Computed values

At the PBEsol on r2SCAN+rVV10 geometries level, an unsupported (100) thin film of β-phase (C2/m) Ga<sub>2</sub>O<sub>3</sub> with a thickness of 6 cation layers (indexed on a 12.2 × 3.0 × 5.8 Å cell, 2×1 cell, bare, doped with 1 In for Ga per 35 Å² cell, dopants in the second cation layer) (remark: the same calculation in r2SCAN+rVV10 missed its lab check) shows an E<sub>seg</sub> of In from mid-film, negative = favorable of -0.063 eV per In. According to one-shot HSE06 on r2SCAN+rVV10 orbitals and geometries, an unsupported (10-10) nanosheet of 6 cation layers taken from the wurtzite polymorph of AlN (P6_3mc) (3×2 cell, bare, doped with 1 In for Al per 92 Å² cell, dopants in the second cation layer) (remark: the same calculation in r2SCAN+rVV10 missed its lab check) has an E<sub>seg</sub> of In from mid-film, negative = favorable of -0.121 eV per In.